First-principles data

Ni3Ti5 (space group Im-3m); LDA+SOC; density of states N(E) averaged over approximately E_F ± 0.2 eV 1.697 states/eV per atom